Task: estimate the PBEsol on r2SCAN+rVV10 geometries result for the short-circuited Pt(110)/Pca2_1-Hf$_{0.5}$Zr$_{0.5}$O$_{2}$(001)/Pt(110) heterostructure (ferroelectric: ordered alloy, 8 cation layers, single domain, electrodes: FCC Pt strained to the ferroelectric, interfaces: abrupt, polarization reference: cubic fluorite) (remark: the same calculation in HSE06 missed its lab check; the electrode is strained by up to 5.7%; an electrode reconstructed).
Answer: hole barrier (interface that the polarization points toward) 1.08 eV

Task: estimate the RPBE on r2SCAN+rVV10 geometries result for a shorted capacitor of polar (Pca21) HfO2 (001) between CoAl(110) electrodes (8 cation planes thick, CsCl-type CoAl strained to fit the film, abrupt single-domain model, polarization counted from cubic fluorite) (remark: the same calculation in HSE06 missed its lab check; the electrode is strained by up to 7.3%).
Answer: hole barrier (interface that the polarization points toward) 1.93 eV

Task: estimate the RPBE on r2SCAN+rVV10 geometries result for (001)-oriented polar orthorhombic HfO$_{2}$ (space group Pca2_1) between short-circuited nitrogen-terminated VN(111) electrodes (d = 8 cation planes, B1-phase VN strained to be commensurate with the film, one domain, abrupt junctions, P referred to the cubic fluorite parent phase) (remark: the same calculation in HSE06 missed its lab check; an electrode reconstructed).
Answer: hole barrier (interface that the polarization points toward) 0.51 eV